Simulation summary

* LaRuNiAs₂ (P4/nmm, #129), (100) face, thickness t = 4.2 Å: r2SCAN mean distance to the nearest neighbour 2.485 Å, distance between the film's outermost nuclei 2.699 Å, shortest distance between two atoms 2.378 Å
* Fe₄PtPd₂Ni₃ (P4mm, #99), point defect Cr_Fe (site 4 of 4), x_Cr = 12.5%: r2SCAN density of states within about 0.4 eV of the Fermi level 0.837 states/eV per atom, spin polarisation near the Fermi level -36.90 %, net spin moment of the cell 30.3 μB, largest spin moment on one atom 3.239 μB
* ZrSnSSe₃ (Pmn2₁, #31): LDA (remark: doubtful: it includes the strain energy of another functional's geometry) formation energy -0.90 eV per atom
* MgAg2SiS4 (I-42m), neutral Mg-on-Si antisite, 32-atom cell, from the pure elements: HSE06 (remark: doubtful: it includes the strain energy of another functional's geometry) formation energy 1.67 eV
* La₃O₄At (P4/mmm, #123), point defect Ba_La (4-fold site), site fraction 1/12: PBEsol calculated widest gap near the Fermi level 2.822 eV, calculated gap between filled and empty levels 0.000 eV
* MoReS₃Te (Pm, #6), free-standing 2D crystal, 2-layer-thick film: r2SCAN (remark: doubtful) work function 3.87 eV
* LaCoNi (P-6m2, #187): r2SCAN density of states within about 0.4 eV of the Fermi level 1.336 states/eV per atom
* LaY₃O₆ (Cm, #8): r2SCAN bulk modulus 135 GPa